formula; space group; functional; formation energy [eV/atom]
hexagonal LaNi2Ir3; P6/mmm, #191; DFT (PBEsol); -0.39